- a single Sb adatom at a B step (with a triangular microfacet) of Rh(111): r2SCAN+rVV10 (remark: the slab's magnetism may be an artefact) energy at the step's foot relative to the terrace -0.739 eV